crystal, space group, case, method, remark, result
BaIrNiCu, R3m, "(11-20) surface, 8.4 Å film", r2SCAN, doubtful: it includes the strain energy of another functional's geometry, specific surface energy 1.40 J/m²
orthorhombic CaZrO3, Pnma, "Sr substituting for Zr, 1 in 8", HSE06, -, ΔE_sub 8.98 eV
HfTa5C6, C2/m, "Sn substituting for Ta (site 3 of 3), 1 in 15", HISS, doubtful, mean density of states in a window of roughly ±0.4 eV centred on EF 0.198 states/eV per atom
Rb2ThCl2I4, C2/m, "neutral v_{Cl} defect, 36-atom cell", HSE06, -, theoretical largest energy gap near the Fermi level 3.459 eV; theoretical HOMO-LUMO gap 0.649 eV; cell spin magnetic moment 1 μ_B; largest local magnetic moment (spin contribution) 0.402 μ_B
Ge5Te6, C2/m, -, LDA, -, mean density of states in a window of roughly ±0.4 eV centred on EF 0.525 states/eV per atom
gamma2-Mn5Al8, R3m, "Zn substituting for Mn (next to 6 Al and 6 Mn), 1 in 10", HSE06, -, mean density of states in a window of roughly ±0.4 eV centred on EF 0.362 states/eV per atom; near-EF spin polarization -22.44 %; cell spin magnetic moment 29.84 μ_B; largest local magnetic moment (spin contribution) 3.754 μ_B
CaScTaIr2, -, "(100) thin film, about 9 Å thick", HSE06, -, vacuum work function 3.40 eV
UMoB4, Cmmm, "Hf_{U} defect, 1 in 4", LDA, -, mean density of states in a window of roughly ±0.4 eV centred on EF 0.674 states/eV per atom; largest local magnetic moment (spin contribution) 0.000 μ_B
SrCu2GeS4, P3221, "neutral S_{Cu} defect, 24-atom cell, from the pure elements", r²SCAN+SOC, -, energy of formation 1.73 eV
(10-10)-oriented Sc4RhInGa2 surface, R-3m, 5.5 Å film, HSE06, -, mean density of states in a window of roughly ±0.2 eV centred on EF 0.464 states/eV per atom
(100)-oriented RbMgBi surface, P4/nmm, 7.4 Å film, HISS, -, theoretical lowest direct bandgap 0.997 eV
La6CSb2, Fm-3m, -, MACE-MPA-0 (machine-learned potential), -, polycrystalline P-wave velocity 2.928 km s⁻¹; polycrystalline transverse sound velocity 1.421 km s⁻¹; Debye temperature from elastic constants 155.9 K
Zn3GeSb4, I-42m, "neutral C interstitial, 32-atom cell, from the pure elements", r²SCAN+SOC, doubtful: it includes the strain energy of another functional's geometry, energy of formation 3.00 eV
Mg2SnSiP4, I-4, -, MACE-MPA-0 (machine-learned potential), -, volume per atom 23.2 A^3/atom
Sc5Co4Pd, P4/mmm, -, r2SCAN, -, mean density of states in a window of roughly ±0.2 eV centred on EF 0.578 states/eV per atom
Y2FeZnC, P4/mmm, "Cu_{Fe} defect, 1 in 6", GAM, -, mean density of states in a window of roughly ±0.4 eV centred on EF 0.578 states/eV per atom
NiTa2O6, P42/mnm, "Sn substituting for Ni, 1 in 4", BEEF-vdW, -, cell spin magnetic moment 4.009 μ_B; largest local magnetic moment (spin contribution) 1.370 μ_B
NbMo3, Immm, -, BLYP, -, mean density of states in a window of roughly ±0.4 eV centred on EF 0.568 states/eV per atom
Mg2Cd3ZnTe6, Cm, -, MACE-MPA-0 (machine-learned potential), -, Hill-averaged shear modulus GH 12.84 GPa; isotropic Young's modulus in the Voigt–Reuss–Hill (VRH) scheme 34.29 GPa; Poisson's ratio from the Hill-averaged bulk and shear moduli 0.336
Ti3GaC, R-3m, "Pb substituting for Ga, 1 in 7", HSE06, -, ΔE_sub 1.00 eV
AuAsTe, P21/c, "(110) surface, 8.4 Å film", r2SCAN, -, electron affinity χ 4.63 eV
Pb3Sn2Se2Te3, R3m, -, r2SCAN, -, theoretical largest energy gap near the Fermi level 0.485 eV; theoretical HOMO-LUMO gap 0.485 eV
Ca2CoTeO6, P21/c, "Sr substituting for Ca, 1 in 8", r2SCAN, -, lattice parameter a 5.464 angstrom; cell parameter along the b axis 5.604 angstrom; lattice parameter c 9.458 angstrom; average bond length at the dopant site (8 nearest neighbors) 2.591 angstrom; atomic volume change ΔΩ/Ω0 1.056 %
Zr4GaN2S, P-6m2, "Bi substituting for Zr (site 2 of 2), 1 in 16", HSEsol, -, mean density of states in a window of roughly ±0.4 eV centred on EF 0.300 states/eV per atom